First-principles data

Formula & Space group & System & Theory & Result \\
\hline
Mn$_{7}$As$_{3}$P & Amm2, No. 38 & - & DFT-r2SCAN & average volume per atom 14.2 Å^3/atom \\
V5Al3 & I-4m2 & (100) surface, 3.7 Å film & DFT-PBEsol & electronic density of states near the Fermi level (within about 0.2 eV) 1.106 states/eV per atom \\
FeIr2Pt & I-4m2 & (100) surface, 3.8 Å film & PBEsol+DMFT & long-time d-shell moment in the paramagnet (maximum over sites) 2.819 μB; instantaneous d-shell moment (maximum over sites) 2.970 μB \\
MgMoRh$_{2}$ & P4/mmm, No. 123 & point defect Mg$_\text{Mo}^{×}$, supercell of 32 atoms & DFT-r2SCAN & mean radial shift ⟨Δr⟩ of the defect's first neighbours (negative if inward) 0.021 Å; max. displacement of host atoms 0.102 Å \\